DFT results

r2SCAN meta-GGA predicts that monoclinic KGdW2O8 has a Gd spin moment magnitude (with SOC) of 6.85 μB and a net μ_spin (SOC) of 6.97 μB per formula unit. r2SCAN+rVV10 gives Rb2Cu2PuTe4 (space group C2/m) a μ_0M of 0.18 T and a P(E_F) of 64 %. r2SCAN meta-GGA gives CaLaNi6Pd2B2 (space group P6/mmm) a n(La 5d) per atom summed over filled states of 2.4, a barycentre of the filled part of the La 5d band referenced to the Fermi energy of -3.60 eV, a n(La 4f) per atom summed over filled states of 0.3, a barycentre of the filled part of the La 4f band referenced to the Fermi energy of -2.41 eV, a n(Ni 3d) per atom summed over filled states of 8.8 and a barycentre of the filled part of the Ni 3d band referenced to the Fermi energy of -2.10 eV. r2SCAN+rVV10 predicts that Co5PtSe12 (space group C2/m) has a first-neighbor distance r(Co–Se) of 2.35 Å and a first-neighbor distance r(Pt–Se) of 2.49 Å. r2SCAN meta-GGA gives Nb4AuSnC2 (space group P-6m2) an average partial charge on niobium by Bader partitioning of 1.38 e, an average partial charge on gold by Bader partitioning of -1.09 e, an average partial charge on tin by Bader partitioning of -0.64 e and an average partial charge on carbon by Bader partitioning of -1.90 e. r2SCAN meta-GGA predicts that LiBa3TaO6 (space group R-3c) has a main component V_zz of the EFG tensor at Li of -0.10 ×10²¹ V/m², an asymmetry parameter η of the Li EFG tensor of 0.00, a magnitude of C_Q(Li) of 0.096 MHz, a position of the highest-frequency peak in the lithium NQR spectrum of 0.048 MHz, a main component V_zz of the EFG tensor at Ba of 11.0 ×10²¹ V/m² and an asymmetry parameter η of the Ba EFG tensor of 0.88. r2SCAN meta-GGA gives Ba8Pd2Pt (space group C2/m) a first-neighbor distance r(Ba–Pt) of 3.09 Å and a first-neighbor distance r(Ba–Pd) of 3.14 Å. r2SCAN meta-GGA gives Ti4InGaN2 (space group P-6m2) (remark: metallic, and in good metals electrons carry most of the heat) a K/G of 1.48, a longitudinal sound velocity of 7.08 km/s, a v_t of 4.22 km/s, an average sound speed v_avg of 4.67 km/s, a Debye characteristic temperature of 583 K and a minimum lattice thermal conductivity κ_min of 1.5 W/m·K. r2SCAN meta-GGA gives YScCTe (space group P-6m2) a ΔH_f of -1.03 eV/atom. r2SCAN meta-GGA gives Ag2AuGeS4 (space group I-42m) a ΔH_f of -0.16 eV/atom. r2SCAN meta-GGA gives NiAu5Zn6 (space group Immm) an average partial charge on nickel by Bader partitioning of -0.20 e, an average partial charge on gold by Bader partitioning of -0.62 e and an average partial charge on zinc by Bader partitioning of 0.55 e. r2SCAN meta-GGA predicts that Ca6RhAu5 (space group Immm) has a first-neighbor distance r(Ca–Rh) of 3.03 Å and a first-neighbor distance r(Ca–Au) of 3.05 Å.